Simulation summary

According to HSE06-D3(BJ)//r2SCAN+rVV10, the reaction CH3* → CH3(g) (desorption of a radical) at a surface In atom on H-terminated InN(0001) apart from the reaction site (75% H coverage of the top-layer atoms, H bonded to a neighbouring In, lateral cell area 1.30 nm²) (remark: not checked against measurements) has an energy cost of desorption of 2.40 eV. At the RPBE//r2SCAN+rVV10 level, the reaction CH3* → CH3(g) (desorption of a radical) at a surface N atom on H-terminated GaN(000-1) apart from the reaction site (75% H coverage of the top-layer atoms, H bonded to a neighbouring N, lateral cell area 1.05 nm²) (remark: not checked against measurements) shows an energy cost of desorption of 3.25 eV. According to r2SCAN+rVV10, the reaction Cl* → Cl(g) (desorption of a radical) at a surface Ga atom on H-terminated GaN(0001) apart from the reaction site (75% H coverage of the top-layer atoms, H bonded to a neighbouring Ga, lateral cell area 1.05 nm²) (remark: not checked against measurements) has an energy cost of desorption of 4.68 eV. According to rev-vdW-DF2//r2SCAN+rVV10, the reaction CH3* → CH3(g) (desorption of a radical) at a surface P atom on (001)-(2×2) surface of GaP, hydrogen-terminated away from the reaction site (one H on each dimer, a neighbouring P bears H, 1.18 nm² cell) (remark: not checked against measurements) has an energy cost of desorption of 3.21 eV.